compound	symmetry	functional	formation energy per atom [eV per atom]	measured
Mg2InN	P63/mmc, No. 194	r²SCAN	-0.56	-
MgTi3Co4	Im-3m, No. 229	r²SCAN	-0.27	-
Ba8Zr3Sb4O24	I4/mmm, No. 139	r²SCAN	-2.86	-
Heusler Rh2MnSn	Fm-3m, No. 225	r²SCAN	-0.60	-
orthorhombic InS	Pnnm, No. 58	HSEsol	-0.64	formation enthalpy -138.1 kJ/mol (298.15 K)
Bi2Al4O9	Pbam	r²SCAN	-2.66	-
Hf4C3Sb	P63/mmc, No. 194	r²SCAN	-0.96	-
Sc5SiSe5	C2/m, No. 12	r²SCAN	-1.75	-
GeS2F12	Pnnm	r2SCAN+rVV10	-2.10	-
Pb2La4I2Cl	P-3m1, No. 164	rev-vdW-DF2	-1.18	-
CdBe2Te3	Cmc21, No. 36	HSE06	-0.50	-
HfZr2C3	Immm, No. 71	r²SCAN	-1.03	-
Hf2NbMn3	P63/mmc, No. 194	r²SCAN	-0.12	-
Zr3C2Bi	P63/mmc, No. 194	r2SCAN+rVV10	-0.89	-
ReIr	P-6m2, No. 187	r²SCAN	-0.21	-
Ba2AuScO4	P4/mmm	r²SCAN	-2.77	-
HfCl	R-3m, No. 166	r2SCAN+D4	-1.52	-
PdSO3	P21/m	r2SCAN+rVV10	-0.98	-
hexagonal Be3N2	-	rev-vdW-DF2	-1.18	formation enthalpy -571.1 kJ/mol (hexagonal, 298.15 K)
InSbS3	Cmc21, No. 36	HSE06+D3	-0.45	-
Cu2HgSiSeS3	Cm	HSEsol	-0.52	-
Y4ZrN5	C2/m, No. 12	r²SCAN	-1.97	-
LiScSi2O6	C2/c, No. 15	r²SCAN	-3.17	-
HgGa4Sb4Te	Cm, No. 8	r²SCAN	-0.22	-